First-principles data

Cs2LaBiS4 (P2/m, monoclinic); r2SCAN+D4 (remark: doubtful: it includes the strain energy of another functional's geometry); E_form: -1.60 eV atom⁻¹
Zr2NbMoN4 (Pmm2, orthorhombic); PET-OMat-S (machine-learned potential); E_form: -1.19 eV atom⁻¹
Hf3TiC2Si2 (P3m1); PBEsol; E_form: -0.85 eV atom⁻¹
Ga2Al2N3P (Cmm2, orthorhombic); MS-PBEl (remark: doubtful: it includes the strain energy of another functional's geometry); E_form: -0.56 eV atom⁻¹
CoPSe (P213, cubic); HSE06; E_form: -0.47 eV atom⁻¹
NbAu (Cmme, orthorhombic); HSE06 (remark: doubtful: it includes the strain energy of another functional's geometry); E_form: -0.13 eV atom⁻¹
ordered PbS0.75Se0.25 (R3m, rhombohedral); PET-OMAD-S (machine-learned potential); E_form: -0.40 eV atom⁻¹
Hf2CoPtGe2 (P3m1); MACE-MPA-0 (machine-learned potential); E_form: -0.75 eV atom⁻¹
ScGe2BiSe5 (P3m1, trigonal); HSE06 (remark: doubtful: it includes the strain energy of another functional's geometry); E_form: -0.66 eV atom⁻¹
In2Al2As3N (Amm2); r2SCAN+D3(BJ); E_form: -0.38 eV atom⁻¹
CdTi2Mo (P4/mmm); WC; E_form: -0.15 eV atom⁻¹
Sr2CoO2Cl2 (I4/mmm); BLYP; E_form: -2.28 eV atom⁻¹
HfRuCoAl (F-43m, cubic); PBEsol; E_form: -0.69 eV atom⁻¹
ScZrPd6 (P4/mmm); PBEsol; E_form: -0.88 eV atom⁻¹
Sn4S6SeTe (R3m, rhombohedral); r²SCAN; E_form: -0.44 eV atom⁻¹
Ag3AsS4 (Pmn21); r2SCAN-L; E_form: -0.16 eV atom⁻¹
FrRbAg2TeSe (C2/m, monoclinic); PBEsol; E_form: -0.61 eV atom⁻¹
ZrTiGeSi3 (C2, monoclinic); PBEsol; E_form: -0.60 eV atom⁻¹
In4PAsSb2 (P3m1); PBEsol; E_form: -0.09 eV atom⁻¹
Hf2ZrTi6CN2 (Cm, monoclinic); PET-OMat-S (machine-learned potential); E_form: -0.84 eV atom⁻¹
Au2Al2Se3Te (C2, monoclinic); SevenNet-0+D3(BJ) (machine-learned potential) (remark: doubtful: it relaxed to a cell whose proportions differ from the given one's by over 8%); E_form: -0.40 eV atom⁻¹
Rb2HfF4Cl2 (C2/m, monoclinic); r²SCAN; E_form: -3.22 eV atom⁻¹
VPtGe (P21/m, monoclinic); PBEsol; E_form: -0.45 eV atom⁻¹
RbAgO2 (Pmmm, orthorhombic); PBEsol; E_form: -0.68 eV atom⁻¹
MgScIrCu (F-43m, cubic); mBEEF; E_form: -0.52 eV atom⁻¹
CaBeSbH (P3m1, trigonal); r²SCAN; E_form: -0.67 eV atom⁻¹
Cs3Rb2AuSb2 (R-3m, rhombohedral); SevenNet-0+D3(BJ) (machine-learned potential); E_form: -0.48 eV atom⁻¹
Mg4LaY (F-43m, cubic); HSE06; E_form: -0.14 eV atom⁻¹
RuCu5 (R32, rhombohedral); optB88-vdW (remark: doubtful: it includes the strain energy of another functional's geometry); E_form: 0.21 eV atom⁻¹
CuAl (Amm2, orthorhombic); LDA (remark: doubtful: it includes the strain energy of another functional's geometry); E_form: -0.03 eV atom⁻¹; vs experimental value: CuAl (C2/m): formation enthalpy = -9.8 kcal/mol (298 K)
Cu2ZrAs2 (P-3m1, trigonal); r2SCAN+D3(BJ)+SOC; E_form: -0.59 eV atom⁻¹
KNaCdTe2 (I-4m2, tetragonal); RPA@r2SCAN; E_form: -0.92 eV atom⁻¹